First-principles data

At the harmonic transition-state theory on r2SCAN+rVV10//rev-vdW-DF2 level, surface decomposition of AlH2F* to AlH2* + F* on the Al termination of RuAl(100) (remark: the same calculation in rev-vdW-DF2 missed its lab check on barriers) shows a log10 of the forward rate coefficient in s⁻¹ at 200 °C of 1.9, a log10 of the forward rate coefficient in s⁻¹ at 300 °C of 3.8, a log10 of the forward rate coefficient in s⁻¹ at 400 °C of 5.2, a log10 of the reverse reaction rate per site in s⁻¹ at unit coverages and 300 °C of 8.2 and a log10 of the reactive uptake coefficient per gas-surface collision at T = 300 °C of 0.0. At the harmonic transition-state theory on optB88-vdW//rev-vdW-DF2 level, the reaction CH3CH(CH3)OH* → CH3CH(CH2)OH* + H* on Ru(0001) (remark: the same calculation in rev-vdW-DF2 missed its lab check on barriers) shows a log10 of the forward rate coefficient in s⁻¹ at 200 °C of 6.0, a log10 of the forward rate coefficient in s⁻¹ at 300 °C of 7.1, a log10 of the forward rate coefficient in s⁻¹ at 400 °C of 7.9, a log10 of the reverse reaction rate per site in s⁻¹ at unit coverages and 300 °C of 6.3 and a log10 of the reactive uptake coefficient per gas-surface collision at T = 300 °C of -1.3. At the harmonic transition-state theory on RPBE//rev-vdW-DF2 level, the elementary step Al(CH3CH(CH2)CH3)3* + ScCl3* → Al(CH3CH(CH2)CH3)3Cl* + ScCl2* on Al3Sc(111) with mixed Al/Sc termination (remark: only an estimate, as no saddle converged) shows a log10 of the forward reaction rate per site in s⁻¹ at unit coverages and 200 °C of 3.2, a log10 of the forward reaction rate per site in s⁻¹ at unit coverages and 300 °C of 4.7, a log10 of the forward reaction rate per site in s⁻¹ at unit coverages and 400 °C of 5.8 and a log10 of the reverse reaction rate per site in s⁻¹ at unit coverages and 300 °C of 12.3. At the harmonic transition-state theory on RPBE//rev-vdW-DF2 level, the reaction Ni(iPr-dad)* + O* → Ni(CH3CH(CH3)NCHCHNC(CH3)CH3)* + OH* on Ni(111) (iPr-dad: 1,4-diisopropyl-1,4-diazabutadiene) shows a log10 of the forward reaction rate per site in s⁻¹ at unit coverages and 200 °C of 3.2, a log10 of the forward reaction rate per site in s⁻¹ at unit coverages and 300 °C of 4.9, a log10 of the forward reaction rate per site in s⁻¹ at unit coverages and 400 °C of 6.2 and a log10 of the reverse reaction rate per site in s⁻¹ at unit coverages and 300 °C of 5.9. At the harmonic transition-state theory on rev-vdW-DF2 level, the reaction AlCpI2* → AlI2* + (Cp)* on Al-terminated Al3Ti(110) (remark: this method missed its lab check on barriers) shows a log10 of the forward rate coefficient in s⁻¹ at 200 °C of 8.2, a log10 of the forward rate coefficient in s⁻¹ at 300 °C of 9.0, a log10 of the forward rate coefficient in s⁻¹ at 400 °C of 9.6, a log10 of the reverse reaction rate per site in s⁻¹ at unit coverages and 300 °C of 9.5 and a log10 of the reactive uptake coefficient per gas-surface collision at T = 300 °C of 0.0. According to harmonic transition-state theory on RPBE//rev-vdW-DF2, the reaction CH3NH2* → CH2NH2* + H* on Mo(110) has a log10 of the forward rate coefficient in s⁻¹ at 200 °C of 4.0, a log10 of the forward rate coefficient in s⁻¹ at 300 °C of 5.4, a log10 of the forward rate coefficient in s⁻¹ at 400 °C of 6.4, a log10 of the reverse reaction rate per site in s⁻¹ at unit coverages and 300 °C of 2.8 and a log10 of the reactive uptake coefficient per gas-surface collision at T = 300 °C of -5.8. According to harmonic transition-state theory on optB88-vdW//rev-vdW-DF2, *C2H5 → *CH3 + *CH2 on the Al-terminated (110) facet of Al3Ta (remark: the same calculation in rev-vdW-DF2 missed its lab check on barriers) has a log10 of the forward rate coefficient in s⁻¹ at 200 °C of -7.6, a log10 of the forward rate coefficient in s⁻¹ at 300 °C of -4.0, a log10 of the forward rate coefficient in s⁻¹ at 400 °C of -1.5 and a log10 of the reverse reaction rate per site in s⁻¹ at unit coverages and 300 °C of -4.1. At the harmonic transition-state theory on optB88-vdW//rev-vdW-DF2 level, the decomposition of adsorbed NO to N and O adatoms on the Si-terminated (10-11) face of hexagonal-phase MoSi2 (remark: the same calculation in rev-vdW-DF2 missed its lab check on barriers) shows a log10 of the forward rate coefficient in s⁻¹ at 200 °C of 12.6, a log10 of the forward rate coefficient in s⁻¹ at 300 °C of 12.7, a log10 of the forward rate coefficient in s⁻¹ at 400 °C of 12.8 and a log10 of the reverse reaction rate per site in s⁻¹ at unit coverages and 300 °C of -8.8. At the harmonic transition-state theory on rev-vdW-DF2 level, Al(CH3)ClF* decomposition to AlClF* + CH3* on an Al-terminated γ-TiAl(110) slab (remark: this method missed its lab check on barriers) shows a log10 of the forward rate coefficient in s⁻¹ at 200 °C of 6.5, a log10 of the forward rate coefficient in s⁻¹ at 300 °C of 7.6, a log10 of the forward rate coefficient in s⁻¹ at 400 °C of 8.4, a log10 of the reverse reaction rate per site in s⁻¹ at unit coverages and 300 °C of 10.4 and a log10 of the reactive uptake coefficient per gas-surface collision at T = 300 °C of 0.0. According to harmonic transition-state theory on optB88-vdW//rev-vdW-DF2, the surface reaction Ti(CH3)Cl_ads → Ti(CH3)_ads + Cl_ads on TiN(100), N/Ti termination (remark: the same calculation in rev-vdW-DF2 missed its lab check on barriers) has a log10 of the forward rate coefficient in s⁻¹ at 200 °C of -3.5, a log10 of the forward rate coefficient in s⁻¹ at 300 °C of -0.7, a log10 of the forward rate coefficient in s⁻¹ at 400 °C of 1.3 and a log10 of the reverse reaction rate per site in s⁻¹ at unit coverages and 300 °C of 12.3. At the harmonic transition-state theory on optB88-vdW//rev-vdW-DF2 level, surface decomposition of SiClI2* to SiClI* + I* on the Si termination of TaSi2(10-12) (remark: the same calculation in rev-vdW-DF2 missed its lab check on barriers) shows a log10 of the forward rate coefficient in s⁻¹ at 200 °C of 11.7, a log10 of the forward rate coefficient in s⁻¹ at 300 °C of 11.9 and a log10 of the forward rate coefficient in s⁻¹ at 400 °C of 12.0. At the harmonic transition-state theory on RPBE//rev-vdW-DF2 level, HCO_ad → CH_ad + O_ad on δ-Ni2Si (100) (Ni-terminated, axes b < a < c) shows a log10 of the forward rate coefficient in s⁻¹ at 200 °C of 0.3, a log10 of the forward rate coefficient in s⁻¹ at 300 °C of 2.5, a log10 of the forward rate coefficient in s⁻¹ at 400 °C of 4.0 and a log10 of the reverse reaction rate per site in s⁻¹ at unit coverages and 300 °C of 3.2. At the harmonic transition-state theory on r2SCAN+rVV10//rev-vdW-DF2 level, the reaction H2O* + F* → HF* + OH* on Ir(111) (remark: the same calculation in rev-vdW-DF2 missed its lab check on barriers; the saddle is only one stage's, and another may be higher; DFT didn't follow the whole path) shows a log10 of the forward reaction rate per site in s⁻¹ at unit coverages and 200 °C of 9.5, a log10 of the forward reaction rate per site in s⁻¹ at unit coverages and 300 °C of 10.2, a log10 of the forward reaction rate per site in s⁻¹ at unit coverages and 400 °C of 10.7 and a log10 of the reverse reaction rate per site in s⁻¹ at unit coverages and 300 °C of 12.9. According to harmonic transition-state theory on rev-vdW-DF2, the transfer of one C atom from CCHCHC* to the Si/Ti-terminated C54-TiSi2(131) surface (axes a < b < c) to give CHCHC* and C* (remark: this method missed its lab check on barriers; the saddle has no imaginary mode on a rigid slab; the barrier may be too low, as DFT didn't follow the whole path) has a log10 of the forward rate coefficient in s⁻¹ at 200 °C of -3.3, a log10 of the forward rate coefficient in s⁻¹ at 300 °C of -0.4 and a log10 of the forward rate coefficient in s⁻¹ at 400 °C of 1.6. According to harmonic transition-state theory on rev-vdW-DF2, *Nb(CO)4 → *Nb(CO)3 + *CO on the Si-terminated (10-12) facet of NbSi2 (remark: this method missed its lab check on barriers; the surface itself rearranges) has a log10 of the forward rate coefficient in s⁻¹ at 200 °C of 7.3, a log10 of the forward rate coefficient in s⁻¹ at 300 °C of 8.5 and a log10 of the forward rate coefficient in s⁻¹ at 400 °C of 9.3. At the harmonic transition-state theory on r2SCAN+rVV10//rev-vdW-DF2 level, the step in which adsorbed CHCHCHCHC and adsorbed O react to give adsorbed CHCCHCHC and adsorbed OH on W(110) (remark: the same calculation in rev-vdW-DF2 missed its lab check on barriers) shows a log10 of the forward reaction rate per site in s⁻¹ at unit coverages and 200 °C of -2.7, a log10 of the forward reaction rate per site in s⁻¹ at unit coverages and 300 °C of 0.1, a log10 of the forward reaction rate per site in s⁻¹ at unit coverages and 400 °C of 2.0 and a log10 of the reverse reaction rate per site in s⁻¹ at unit coverages and 300 °C of 3.4.